Simulation summary

Crystal, System, Functional, Remark, O 1s BE shift (reference: O attached to C in HCOOH vapor) [eV]
amorphous HfO2 with a surface fluorine density of 6.7 nm⁻², "O atom (in CHO2; bonded to C, and to Hf of the surface; one of 2 alike) of reacted HCOOH (split into CHO2 (on Hf) and H (on O)), adsorbate coverage of 0.84 per nm²", HSE06 ΔSCF on r2SCAN+rVV10 geometries, "not checked against measurements; one small patch, and a learned potential made the glass; the surface is metastable, as it has a lower form; other products may be lower", -1.44